Q: What does DFT-r2SCAN give for AgAuC<sub>2</sub>N<sub>2</sub>S<sub>2</sub> (Cc)?
A: The avg. NN distance (Ag) is 2.088 Å and the avg. NN distance (Au) is 2.001 Å.